Simulation summary

adsorbed MoCl4 + adsorbed Si → adsorbed MoCl3 + adsorbed SiCl on Si-terminated tetragonal MoSi2(112); rev-vdW-DF2 (remark: this method missed its lab check; the surface itself rearranges); activation energy relative to the separately adsorbed reactants: 0.70 eV
reaction between AlH(CH3)2 and Co(tmeda)Cl2 giving AlH(CH3)2Cl and Co(tmeda)Cl on the Al/Co-terminated (110) facet of CoAl (all species adsorbed), tmeda: tetramethylethylenediamine; rev-vdW-DF2 (remark: this method missed its lab check; only an estimate, as no saddle converged; further bonds break past the saddle); activation energy relative to the separately adsorbed reactants: 0.23 eV
H2O* + I* → HI* + OH* step on the (111) surface of NiSi with mixed Ni/Si termination; rev-vdW-DF2 (remark: this method missed its lab check); activation energy relative to the separately adsorbed reactants: 0.61 eV
reaction H2* + O* → OH* + H* on Ru(0001) precovered with 7.9 O per nm², in-plane cell area 1.02 nm²; rev-vdW-DF2 (remark: this method missed its lab check on clean surfaces' barriers); activation energy relative to the separately adsorbed reactants: 0.71 eV; reverse activation barrier from the separately adsorbed products: 0.90 eV; ETS(covered) − ETS(clean), both relative to the gas phase: 0.69 eV
reaction of adsorbed RhCl3 with adsorbed BH2 to form adsorbed RhCl2 and BH2Cl on Rh(111); optB88-vdW//rev-vdW-DF2 (remark: the same calculation in rev-vdW-DF2 missed its lab check); activation energy relative to the separately adsorbed reactants: 0.50 eV
the reaction MoCp(CO)2(NO)* + O* → Mo(CO)2(NO)* + cyclo[CH(O)CHCHCHCH]* on Mo(111); RPBE//rev-vdW-DF2 (remark: only an estimate, as no saddle converged); activation energy relative to the separately adsorbed reactants: 2.41 eV
reaction H2* + Cl* → HCl* + H* on Si-terminated ZrSi2(021) (axes c < a < b); optB88-vdW//rev-vdW-DF2 (remark: the same calculation in rev-vdW-DF2 missed its lab check); activation energy relative to the separately adsorbed reactants: 1.33 eV
NH3* + Cl* → NH2* + HCl* step on the (100) surface of HfN with mixed Hf/N termination; optB88-vdW//rev-vdW-DF2 (remark: the same calculation in rev-vdW-DF2 missed its lab check; the program warned about an electronic state; freeing the products takes more than this barrier; a lower minimum lies just before the saddle; a reactant or product has no intact minimum); activation energy relative to the separately adsorbed reactants: 1.99 eV
the reaction Si2H6* + Cl* → SiH3SiH2* + HCl* on Si-terminated CoSi2(111); optB88-vdW//rev-vdW-DF2 (remark: the same calculation in rev-vdW-DF2 missed its lab check; an adsorbed state has a lower form, perhaps behind a barrier; a lower minimum lies just before the saddle; DFT didn't follow the whole path); activation energy relative to the separately adsorbed reactants: 1.01 eV
surface reaction C5H4(C2H5)* + O* → cyclo[C(CHCH3)CHCHCHCH]* + OH* on the (111) facet of Ir; r2SCAN+rVV10//rev-vdW-DF2 (remark: the same calculation in rev-vdW-DF2 missed its lab check; the barrier may be too low, as DFT didn't follow the whole path); activation energy relative to the separately adsorbed reactants: 1.13 eV
the reaction Nb(CH3)3Cl2* + SiH3* → Nb(CH3)3Cl* + SiH3Cl* on Si-terminated NbSi2(10-12); optB88-vdW//rev-vdW-DF2 (remark: the same calculation in rev-vdW-DF2 missed its lab check; the barrier may be too low, as DFT didn't follow the whole path); activation energy relative to the separately adsorbed reactants: 1.04 eV
reaction Al(CH3CH(CH2)CH3)3* + TiCpCl3* → Al(CH3CH(CH2)CH3)3Cl* + TiCpCl2* on Al-terminated Al3Ti(110); rev-vdW-DF2 (remark: this method missed its lab check; only an estimate, as no saddle converged); activation energy relative to the separately adsorbed reactants: 0.40 eV